{"formula": "(100) surface of Si0.5Ge0.5 whose dimers each carry OH on silicon and H on germanium, on alternate sides of the row", "case": "etch step (*Ge)(*GeH)(*Si)Si(OH) + HF(g) + HF(g) → (*GeH)(*Si)SiF(OH) + *GeH + HF(g) (HF breaking the Si-Ge back bond, with a second HF as the proton's relay), central Si, starting bonds to O/Si/Ge/Ge = 1.66/2.36/2.39/2.47 Å, dissociation of the 2.39 Å bond, 1.22 nm² per cell", "xc": "rev-vdW-DF2//r²SCAN+rVV10", "remark": "r2SCAN+rVV10 missed its lab check on barriers; one random arrangement of the alloy", "E(TS) − E(adsorbed reactants) [eV]": 1.56, "ETS (relative to separated reactants) [eV]": 0.17, "E(TS) − E(adsorbed products) [eV]": 1.18}
{"formula": "gas-phase electron-impact dissociative ionization SnH3F + e⁻ → F⁺ + SnH3 + 2e⁻", "xc": "r²SCAN-D4//ωB97X-D3(BJ)", "remark": "not checked against measurements", "0 K thermochemical limit for the reaction [eV]": 22.49}
{"formula": "p(2×2) asymmetric-dimer reconstruction of clean Si(100)", "case": "surface Si atom (bonded to 3 Si, and to N of the adsorbate; 0.3 Å below the adsorbate-free surface's top heavy atom; one of 2 alike) beside reacted Ta(NMe2)5 (split into C6H18N3Ta (on Si) and 2 × C2H6N (on Si)), surface concentration Γ = 0.85 nm⁻²", "xc": "HSE06 ΔSCF on r²SCAN+rVV10 geometries", "remark": "its lab check passed, but had no case like this; other products may be lower", "Si 2p3/2 core-electron binding energy (CEBE) from the adsorbate-free substrate's vacuum level on a scale anchored to one measured line [eV]": 104.86, "EB(Si 2p3/2) − EB(substrate Si 2p3/2) [eV]": 0.56}
{"formula": "a-InGaZnO4 with an OH site density of 6.9 sites/nm²", "case": "reaction O-H* + Ru(EtCp)2 → O-Ru(EtCp)* + EtCpH (Ru(EtCp)2 = bis(ethylcyclopentadienyl)ruthenium), 1.16 nm² supercell", "xc": "r²SCAN+rVV10", "remark": "one patch of a glass that a learned potential made; the slab has a lower form", "zero-point energy difference between the transition state and the separated reactants [eV]": -0.02}
{"formula": "elementary step SiI3N(CH3)2* + * → N(CH3)2* + SiI3* on Si-terminated NbSi2(10-12)", "xc": "harmonic transition-state theory on RPBE//rev-vdW-DF2", "remark": "only an estimate, as no saddle converged; further bonds break past the saddle", "log10 of the reverse rate coefficient in s⁻¹ per surface site at 300 °C, for unit coverages of the reacting species": 0.8, "log10 of the probability of reaction per surface impingement from the gas at 300 °C": -13.1}
{"formula": "amorphous In-Ga-O with In:Ga = 3:1", "case": "O atom (bonded to 3 In; 3.44 Å from the defect) at interstitial H (charge +1; as a hydroxyl; nearest metals In at 2.6 Å, In at 2.7 Å, In at 2.8 Å, In at 2.9 Å and In at 3.0 Å)", "xc": "r²SCAN", "remark": "not checked against measurements; a learned potential made the glass; includes a lasting rearrangement of the glass; without the cell's charged background, about 0.2 eV higher per unit of positive charge; with the core hole its sign may differ", "initial-state contribution to the O 1s binding energy shift from the average over O atoms in the defect-free film [eV]": -0.26, "O 1s BE shift (initial state only, same atom, defective minus pristine) [eV]": 0.06}
{"formula": "a-In–Ga–Zn–O with cation ratio In:Ga:Zn = 1:1:2", "case": "O atom (neighbours Ga at 1.83 Å (which has 4 O), Zn at 1.89 Å (4 O), Zn at 1.95 Å (4 O)), quenched structure 1, no defects, broadening of 1 eV, energy axis shifted so the ZnO peak matches experiment", "xc": "LAK with a full core hole on r²SCAN geometries", "remark": "not checked against measurements; a learned potential made the glass", "O K-edge absorption cross section at the 1st of 3 peaks [Mb]": 1.05, "oxygen K-edge photoabsorption cross section at peak 2 of 3 [Mb]": 0.46, "O K-edge absorption cross section at the 3rd of 3 peaks [Mb]": 0.37}
{"formula": "gaseous Cu(NMe2)2⁺", "case": "singlet, cation of: bis(dimethylamido)copper", "xc": "ωB97M-V//ωB97X-D3(BJ)", "remark": "a ground state's spin is unsure; spin-contaminated", "triplet energy relative to the singlet (without ZPE) [eV]": 0.05}
{"formula": "wurtzite GaN carrying Be on the cation sublattice at 4.17% site occupancy and O on the anion sublattice at 4.17% site occupancy", "case": "fully relaxed, single Ga46Be2N46O2 SQS", "xc": "r²SCAN+rVV10", "remark": "this method missed its lab check", "high-frequency dielectric constant perpendicular to the c axis": 5.28, "ε∞,∥": 5.42}
{"formula": "MgCl2(10-14) surface", "case": "reaction MgH* + Cl* + H2(g) → MgH2* + HCl(g) at a top Mg atom (originally bonded to 5 Cl), 1.56 nm² surface cell", "xc": "rev-vdW-DF2//r²SCAN+rVV10", "remark": "not checked against measurements", "ΔE of ligand uptake [eV]": 2.14}
{"formula": "Mo(NH)I2* → MoNI2* + H* on the Mo/N-terminated β-Mo2N(001) surface", "xc": "harmonic transition-state theory on rev-vdW-DF2", "remark": "this method missed its lab check on barriers; the program warned about an electronic state", "log10(k1/s⁻¹), forward step, T = 200 °C": 2.2, "log10(k1/s⁻¹), forward step, T = 300 °C": 4.1, "log10(k1/s⁻¹), forward step, T = 400 °C": 5.5}
{"formula": "h-BN-like Al0.75Sc0.25N with 16.7% La substitution on the cation sublattice, layers constrained to be planar", "case": "epitaxially strained to the (0001) plane of the wurtzite phase at -2% biaxial strain, single Al28Sc12La8N48 SQS", "xc": "LDA", "remark": "not checked against measurements", "a [Å]": 3.273, "c-axis lattice parameter [Å]": 5.242}
{"formula": "a-HfO2 with an OH site density of 6.7 sites/nm²", "case": "reaction O-[C3H9Si]* + Hf(MeCp)2Me(OMe) → O-Hf(MeCp)2(OMe)* + [C3H9Si]Me (Hf(MeCp)2Me(OMe) = methoxo(methyl)bis(methylcyclopentadienyl)hafnium) at a full inhibitor layer of (dimethylamino)trimethylsilane (bound by SiMe3(NMe2) + H* → SiC3H9* + C2H7N; 2.5 per nm²), less one molecule per cell,, in-plane cell area 1.19 nm², pressure of the gas 10 Pa", "xc": "transition-state theory on HSE06-D3(BJ)//r²SCAN+rVV10", "remark": "not checked against measurements; an unconfirmed saddle; one patch of a glass that a learned potential made; with estimated vibrations", "log10 of net reaction events per site per second at 150 °C, disregarding competing reactions": -28.5, "log10 of net reaction events per site per second at 250 °C, disregarding competing reactions": -23.6, "log10 of net reaction events per site per second at 350 °C, disregarding competing reactions": -20.6}
{"formula": "gaseous bis(acetylacetonato)platinum (Pt(acac)2)", "case": "C atom (bonded to 3 H and C; one of 4 alike), isolated molecule", "xc": "RPBE ΔSCF on r²SCAN+rVV10 geometries", "remark": "its lab check passed, but lacked some of these elements", "C 1s ionization potential (IP, relative to vacuum, aligned to one experimental line) [eV]": 290.51, "C 1s binding energy shift relative to C bonded to 4 H in gas-phase CH4 [eV]": -0.33}
{"formula": "gold (Au)", "sg": "#225", "case": "(111) cleavage through a layer of substitutional Sn on Au sites, tin sheet concentration 3.39/nm², equivalent to 1 in every 4 primitive planar cells, neutral supercell, split at an interlayer distance of 2.38 Å and then relaxed, Sn on the exposed face", "xc": "r²SCAN", "WF (of the face with Sn) [eV]": 4.76}
{"formula": "clean Mo(110) surface", "case": "reaction Ru(tmm)(CO)3 → C7H5O3Ru* + H* (by C-H scission; Ru(tmm)(CO)3 = tricarbonyl(trimethylenemethane)ruthenium), 1.12 nm² supercell", "xc": "optB88-vdW//r²SCAN+rVV10", "remark": "not checked against measurements", "final-state energy with products adsorbed, relative to reactants at infinite separation [eV]": -5.11}